First-principles data

Calculations on the (001) surface of BeSiAsP (I212121) (ending in half a plane of As over BeSi, from the bulk band edges) with r²SCAN yield a VBM depth below vacuum of 5.77 eV.